DFT results

With GGA-PBEsol, we obtain for the potassium copper gold iodide K2CuAuI6 (space group I4/mmm, #139) an onset of the high-absorption region (α ≥ 10/μm) of 0.757 eV, an index of refraction at 193 nm of 2.204 and an extinction coefficient κ (λ = 193 nm) of 1.638.

With r²SCAN, we obtain for Nb2NiSb (space group P21/m) (on the lattice of Nb2NiAs) a density of states within about 0.2 eV of the Fermi energy of 0.574 states/eV per atom, a Voigt–Reuss–Hill shear modulus of 73.80 GPa, a modulus of elasticity (Hill average) of 203.7 GPa, a polycrystalline Poisson's ratio ν (Hill average) of 0.380, a polycrystalline P-wave velocity of 6.203 km s⁻¹ and a polycrystalline transverse sound velocity of 2.731 km s⁻¹.